DFT results

Q: What does RPBE give for the (112) surface of monoclinic Co5Pt2 in C2/m (remark: on (112), nearest to Co)?
A: The DFT-RPBE O2 dissociation barrier starting from the gas-phase molecule is 0.06 eV.